First-principles data

The (111) facet of orthorhombic BeTa in Cmcm was studied in r2SCAN meta-GGA, where its surface energy per unit area equals 3.0 J m-2.